Simulation summary

compound	symmetry	functional	reflectivity at 450 nm [%]	reflectivity at 550 nm [%]	reflectivity at 633 nm [%]	reflectivity at 650 nm [%]
D024 Pt3Zr	P63/mmc	r2SCAN meta-GGA	58	56	56	56